Computed values

TiN(100) after 2.8 per nm² N-to-3 Cl replacements on the bare surface, recoil ejection of TiCl2 from the surface, Ti at z_top − 2.69 Å (z_top = highest atom), TiCl₂ kicked as one unit along the outward normal with its shared ligands, bonded to the surface via 3 Ti-N and 5 Cl-Ti, A = 0.71 nm², T = 0 K, 11.29 eV recoil, single trajectory
functional: r2SCAN molecular dynamics
local moment μ(TiCl₂) (within atomic spheres, t = 13.69 fs): 0.00 Bohr magnetons
local moment μ(TiCl₂) (within atomic spheres, t = 27.9 fs): 1.10 Bohr magnetons
local moment μ(TiCl₂) (within atomic spheres, t = 43.75 fs): 1.30 Bohr magnetons
local moment μ(TiCl₂) (within atomic spheres, t = 60.03 fs): 1.39 Bohr magnetons
local moment μ(TiCl₂) (within atomic spheres, t = 84.21 fs): 1.28 Bohr magnetons
local moment μ(TiCl₂) (within atomic spheres, t = 108.21 fs): 1.21 Bohr magnetons